crystal; system; functional; remark; share of the named motion in the band [%]
alpha-cristobalite SiO2 (101) surface carrying 4.9 × 10¹⁴ single silanols/cm²; "band of the Hf-O stretch of OH bonded to Hf (mixed with the bend of OH bonded to Hf and Si; the 2nd highest in wavenumber of 3 such; one mode per cell) at the reacting site after the step O-Hf(C5H5)(OH)2* + H2O → O-Hf(OH)3* + CpH (earlier: HfCp(NMe2)3 binds at O-H and loses NMe2 as HNMe2, then H2O replaces the grafted group's NMe2 with OH, releasing HNMe2 (twice)), 1.6 nm² surface cell"; r²SCAN+rVV10; "the product may have lower forms; less sure, as it couples to atoms that were held"; 63